Compound	Space group	Case	Theory	Remark	Result
amorphous InGaZnO4 (a-InGaZnO4)	-	Ga atom (bonded to 5 O; 3.83 Å from the defect) at an O vacancy (charge +2; the missing O was bonded to 1 In and 3 Zn; nearest metals Zn at 2.0 Å, Zn at 2.1 Å, In at 2.3 Å, Zn at 2.6 Å and In at 3.2 Å)	HSE06 on r2SCAN geometries	such values missed their lab check; a learned potential made the glass	quadrupole interaction constant C_Q of the ⁷¹Ga nucleus -21.0 MHz
Si dangling bond (back-bonded to two Ge and one O) near the HfO2/SiO2/Si0.75Ge0.25(001) interface with Si0.75Ge0.25 strained to Si	-	0.4 Å into the Si0.75Ge0.25 from interface 4, the lower (001) face of Si0.75Ge0.25 against SiO2, total charge 0, reaction: Si-H + H2O → Si-OH + H2	RPBE + transition-state theory with a kT/h prefactor	one path at one site in one model; the products have a lower arrangement; not checked against measurements	log10 kr (s⁻¹, ZPE-corrected, T = 125 °C) -4.1; log10 kr (s⁻¹, ZPE-corrected, T = 400 °C) 3.1
yttrium-doped tetragonal HfO2 (space group P42/nmc) with Y on 6.25% of its cation sites and compensating vacancies on 1.56% of its O sites	-	Hf30Y2O63 SQS supercell, one configuration, matched to the polar phase's (001) plane at -2% biaxial strain, own lowest-energy orientation	LDA	not checked against measurements	theoretical E_gap (counting any defect levels) 4.17 eV
hydrogen-terminated Si(001)-2×1 surface	-	reaction SiHCl3(g) + H* → SiHCl2* + HCl(g) (exchange with a surface group; the two bonds swap partners) at a surface Ge atom next to Ge, surface cell area 2.36 nm²	r2SCAN+rVV10	-	bond distance of the new Si-Ge bond in the product state 2.37 Å
the gas-phase dissociative electron attachment e⁻ + CCl3I → CCl2I⁻ + Cl	-	-	ωB97M-V//ωB97X-D3(BJ)	not checked against measurements	0 K thermochemical limit for the reaction 0.75 eV
alpha-quartz silicon(IV) oxide	-	iridium interstitial defect, most stable geometry for each charge state	r²SCAN	the supercell may bias an open shell's anisotropy; not checked against measurements	lowest eigenvalue of the elastic dipole tensor in charge state 0 (positive for lattice expansion) 1.1 eV; P2 (q = 0), elastic dipole tensor eigenvalue with P1 ≤ P2 ≤ P3 (positive for expansion) 3.0 eV; largest eigenvalue of the defect force-dipole tensor at charge 0 (positive when the defect expands the lattice) 17.1 eV
reaction Ti(N(CH3)2)4* → Ti(CH3NCH2)(N(CH3)2)3* + H* on Si-terminated C54-TiSi2(111) precovered with 8.8 Si per nm²	-	1.82 nm² surface supercell	r2SCAN+rVV10//rev-vdW-DF2	the same calculation in rev-vdW-DF2 missed its lab check on clean surfaces' barriers; the barrier may be far too high, as the path may not begin at the reactant's lowest pose; the search may have missed a lower arrangement of the layer; the clean surface was searched harder than the layer; it binds differently on the clean surface	difference in gas-referenced transition-state energy between the covered and clean surfaces (covered − clean) 0.19 eV
bixbyite (Ia-3) In2O3 with a hydroxylated (111) face carrying bridging OH at an areal density of 3.4 nm⁻²	-	Mo atom (in ClMoO2; bonded to 2 O and Cl, and to O of the surface) of the adsorbed product of the step O-H* + MoO2Cl2 → O-MoO2Cl* + HCl, areal coverage of 0.56 per square nanometer	r2SCAN ΔSCF on r2SCAN+rVV10 geometries	its lab check passed, but had no case like this; its calibration, in a metal, may not carry over; the product may have lower forms; less sure, as electrons probably drifted into a level that the hole pulls down; functionals disagree widely; less sure for a transition metal in a compound	Mo 3d5/2 XPS binding energy referred to the vacuum level of the surface before adsorption and calibrated to a single measured peak 236.96 eV
beta-trisilicon tetranitride	-	silicon-site titanium, spin state with total moment 0 μB for defect charge 0 and 1 μB for defect charge -1	HSE	such energies were too low in their lab check	vertical emission energy for radiative electron capture at charge state 0 1.42 eV; vertical photoionisation energy for electron release from charge state -1 2.96 eV; vertical photoluminescence energy for hole capture at charge -1 2.80 eV; vertical excitation energy from the VBM to the defect level, initial charge state 0 4.34 eV
β-Ga2O3 (space group C2/m) doped with 3.2×10²¹ cm⁻³ Hf (8.33% substitution on the Ga sublattice)	-	periodic neutral impurity centers, 6 O in the first coordination shell, pristine r2SCAN lattice vectors, non-SOC calculation	TASK on r2SCAN geometries	not checked against measurements	EF − EC 1.696 eV
hydroxylated monoclinic HfO2(-111) surface (2.3 terminal OH/nm², 2.3 bridging OH/nm²)	-	C atom (in CH3O; bonded to 3 H and O) of reacted SiMe3(OMe) (split into C3H9Si (on O) and CH3O (on Hf)), areal coverage of 0.76 per square nanometer	r2SCAN ΔSCF on r2SCAN+rVV10 geometries	not checked against measurements; other products may be lower	core-level C 1s binding-energy shift (relative to C bonded to 3 H and O in gaseous SiMe3(OMe)) -0.95 eV; initial-state part of the C 1s shift (relative to C bonded to 3 H and O in gaseous SiMe3(OMe)) 0.42 eV; final-state (screening) part of the C 1s shift (relative to C bonded to 3 H and O in gaseous SiMe3(OMe)) -1.37 eV
gaseous InCl2(Me-amd)	-	Me-amd: N,N'-dimethylacetamidinato	PBE0-D3(BJ)	-	In-Cl bond length (central atom to ligand) 2.327 Å; min. d(In-N) (central atom–ligand) 2.163 Å; longest In–N coordination distance at the In center 2.167 Å; partial charge on the central In from IAO population analysis 1.04 e; Q_Bader of the central In 1.69 e
*MoH2 → *MoH + *H on Mo3Si(110) (Si-terminated)	-	-	rev-vdW-DF2	-	length of the breaking Mo-H bond in the transition state 2.58 Å; magnitude of the TS imaginary frequency with the slab atoms held fixed 333 cm^-1; Bader charge on the adsorbate in the transition state (net) -0.37 e; zero-point energy correction to the forward activation energy -0.04 eV
amorphous hydrogenated silicon carbonitride (a-SiCN:H) containing 39 at.% hydrogen (Si36N22C28H54 model)	-	reaction Si-CH3 + HBr → Si-Br + CH4 of one molecule with one Si-CH3 bond, one typical bond, r = 1.86 Å, θ(Si–C–X) = 110°/111°/112°, nearest neighbors of attacked Si: 2 N and 2 C, of leaving C: 3 H and 1 Si	rev-vdW-DF2 on r2SCAN+rVV10 geometries	not checked against measurements; the glass is a bond-switching model	pre-reactive complex energy relative to the separated reactants (free molecule and empty glass) -0.28 eV
the reaction W(CH3)2* → W(CH2)(CH3)* + H* on Si-terminated tetragonal WSi2(112)	-	-	rev-vdW-DF2	this method missed its lab check; the barrier may be too low, as DFT didn't follow the whole path	barrier height from the adsorbed reactant to the transition state 0.65 eV
pristine Ru(0001) slab	-	band of the symmetric C-H stretch of CH3 bonded to C (one mode per cell) at the reacting site after the step EtSH → SEt* + H* (EtSH dissociates at a bond to H), 1.0 nm² supercell	r2SCAN+rVV10	not checked against measurements; the product may have lower forms	per-cell infrared absorption intensity for light polarized normal to the surface 4.1 km/mol
clean (110) surface of tungsten	-	bis(tert-butylimido)bis(dimethylamido)molybdenum adsorbed on a full inhibitor layer of butylphosphonic acid (bound by BuPO3H2 → PC4H10O3* + ½ H2; 5.4 per nm²), 1.48 nm² surface unit cell	r2SCAN+rVV10	the reference layer relaxed to a lower form	shortest H···H distance between the molecule and an inhibitor 2.27 Å; Δz of the precursor's Mo from the undisturbed layer's top heavy atom, positive above it 3.3 Å; net Bader charge of the adsorbed molecule 0.01 e
gas-phase reaction BMe2(NH2) → BMe2 + NH2	-	-	a collision-limit estimate on PBE0-D3(BJ)	not checked against measurements	upper bound on log10(k∞/s⁻¹) at 200 °C -41.8; upper bound on log10(k∞/s⁻¹) at 300 °C -31.2; upper bound on log10(k∞/s⁻¹) at 400 °C -23.6
aqueous cleavage of the Si-N bond of Si(NHSiH3)3-NH2 (a cluster model of silicon nitride) by water (helped by acetic acid)	-	plus 3 explicit H2O, etchant conc. 1 M, proceeding associatively	PBE0-D3(BJ)/SMD//B3LYP-D4	this method missed its lab check; the change with temperature is unreliable; ωB97M-V's Si-N barriers are far below those from measured etch rates	log₁₀(k_TST/s⁻¹) per bond (80 °C, [etchant] = 1 M) 5.0
gas-phase reaction SiI2(CH3)2 → SiI2CH2 + CH4	-	-	RPBE//PBE0-D3(BJ)	not checked against measurements	ΔH_rxn at 298 K 193.9 kJ mol⁻¹
the gas-phase dissociative ionization e⁻ + TiMeF3 → TiF3⁺ + CH3 + 2 e⁻	-	-	r2SCAN-D4//ωB97X-D3(BJ)	not checked against measurements	0 K thermochemical limit for the reaction 11.58 eV
SnO2 (P42/mnm) with Sb on 6.25% of the Sn sites (1.7×10²¹ cm⁻³)	-	periodic array of neutral dopants, at the undoped r2SCAN lattice, no spin-orbit coupling	LAK on r2SCAN geometries	the same calculation in HSE06 missed its lab check	optical effective mass along the c axis (undoped host, rigid bands, same electron concentration) 0.397 m0; Drude effective mass transverse to the c axis of the dopant-free host with the same number of electrons in rigid bands 0.489 m0
gas-phase reaction Hf(CH3)2Cp2 + C6H5OH → Hf(OC6H5)(CH3)2Cp + CpH	-	second reactant: a molecular model of a phenolic hydroxyl; surface modeled: an oxidised carbon mask, or a resist	transition-state theory with Eckart tunneling on PBE0-D3(BJ)//ωB97X-D3(BJ)	not checked against measurements; part of the path wasn't followed, so the barrier may be higher	decadic logarithm of the reaction rate constant in cm³ per molecule per second at 100 °C in the high-pressure limit -24.9; decadic logarithm of the reaction rate constant in cm³ per molecule per second at 200 °C in the high-pressure limit -23.1; decadic logarithm of the reaction rate constant in cm³ per molecule per second at 300 °C in the high-pressure limit -21.9; decadic logarithm of the reaction rate constant in cm³ per molecule per second at 400 °C in the high-pressure limit -21.0
4-layer stack of H-MoTe2 in AbA BcB AbA BaB stacking	-	stacking order: bottom → top, anions: uppercase	rev-vdW-DF2 with spin-orbit coupling	not checked against measurements	VBM at K relative to the vacuum level above -4.898 eV; VBM weight on layer 1 from the bottom 2 %; VBM weight on layer 2 from the bottom 96 %; VBM weight on layer 3 from the bottom 2 %; VBM weight on layer 4 from the bottom 0.00 %; E_CBM at wave vector 0.60 × ΓK w.r.t. the vacuum above the top surface -4.121 eV
initially bare MgO(100), after replacing 5.7 O per nm² by 2 Cl each	-	reaction O(surface) + 2 HCl(g) → 2 Cl(surface) + H2O(g), 1.41 nm² cell	r2SCAN+rVV10	not checked against measurements; a rebuilt layer, which a real surface needn't reach	integral reaction energy at this coverage, averaged from zero coverage -1.10 eV; mean differential reaction energy over the coverage step from 2.8 per nm² to this coverage -0.99 eV
reaction MoO2(acac)2(g) + Zn(C2H5)2(g) → Mo(s) + Zn(g) + CHCCCH(g) + 2 C2H4(g) + 6 CO(g) + 7 H2(g)	-	acac: acetylacetonate	r2SCAN+rVV10//rev-vdW-DF2	this method missed its lab check, putting depositions too far uphill	electronic contribution to the reaction energy 19.07 eV; ΔG_rxn (200 °C, each gas at 1 bar) 7.01 eV; ΔG_rxn (300 °C, each gas at 1 bar) 4.91 eV; ΔG_rxn (400 °C, each gas at 1 bar) 2.81 eV
iridium (Ir)	Fm-3m, #225	random substitution of iridium by phosphorus, c = 5.8/100 per lattice site	GGA-PBEsol	-	minimum interatomic distance r_min for P-P pairs 3.03 Å; shortest P–Ir distance 2.24 Å; minimum interatomic distance r_min for Ir-Ir pairs 2.54 Å
non-crystalline Al2O3	-	reaction Al-O + H2 → Al-H + H-O of one molecule with one Al-O bond, single 1.72 Å bond picked for low TS energy, attacked Al 4-fold coordinated by O, leaving O 3-fold coordinated by Al with its other bonds at 127° and 148° to this one	r2SCAN+rVV10	barely checked against measurements; a learned potential made the glass; other bonds change too; probably about 0.2 eV too low, to judge by coupled cluster on molecules; the search is unsure in glasses with a metal; the attacked bond doesn't fully break; includes a lasting rearrangement of the glass; a higher saddle may lie on the way	ΔE‡ (relative to the separated gas molecule and glass) 1.01 eV
gaseous TiCl3(OiPr)⁺	-	doublet, cation of: trichloro(isopropoxo)titanium	ωB97X-D3(BJ)	the ion is at best metastable	maximum Hirshfeld net spin (α − β) at any one chlorine centre 0.03; integrated Hirshfeld spin density on the isopropoxy group 0.95
aqueous reaction of water with the GaAs model cluster Ga(OH)2(H2O)-AsH2 that breaks the Ga–As bond	-	hydrolysis in pure water, 3 additional explicit water molecules	ωB97M-V/SMD//B3LYP-D4	this method missed its lab check; rough, as its top isn't a saddle; the metal has fewer neighbors than in many solids, so may react far more easily than its film; the metal may hold too few waters; ωB97M-V's barriers on metals are below measured ones	in vacuo electronic energy contribution to the free energy of activation at 25 °C 34.2 kJ mol⁻¹; continuum solvation contribution to the Gibbs energy of activation at 25 °C 21.7 kJ mol⁻¹; zero-point correction to the Gibbs free energy barrier at 25 °C -5.0 kJ mol⁻¹; thermal enthalpy component of the free energy barrier at 25 °C 1.9 kJ mol⁻¹; −TΔS‡ at 25 °C 37.1 kJ mol⁻¹
the reaction SiCl2I2* → SiCl2I* + I* on Ni/Si-terminated NiSi(111)	-	-	harmonic transition-state theory on RPBE//rev-vdW-DF2	-	log10 kb (s⁻¹ per site, unit coverages) at 300 °C -2.5; common logarithm of the reaction probability per molecule striking the surface from the gas at 300 °C -9.1
two-atom system of uncharged Al and Ge in free space	-	lowest-energy state found, ratio of the interatomic potential to the unscreened nuclear repulsion	scalar-relativistic r2SCAN	not checked against measurements	Coulomb screening factor for atoms 0.2 Å apart 0.266; Coulomb screening factor for atoms 0.25 Å apart 0.208; Coulomb screening factor for atoms 0.3 Å apart 0.164; Coulomb screening factor for atoms 0.35 Å apart 0.129; Coulomb screening factor for atoms 0.4 Å apart 0.103; Coulomb screening factor for atoms 0.45 Å apart 0.0835